DFT results

DFT (r2SCAN) predicts that the (101) face of Ti2MoGa2 in P4/mbm (12.1-Å-thick slab) has a surface formation energy of 2.18 J/m².